At the Slack's formula on r2SCAN's elastic constants level, La17MnSn6O36 (space group P1, #1) shows a κL (Slack, 300 K) of 0.7 W/(m K).
According to Slack's formula on r2SCAN+U's elastic constants, Sr16Co7InNb8O48 (space group Fm-3m, #225) has a κL (Slack, 300 K) of 6.3 W/(m K).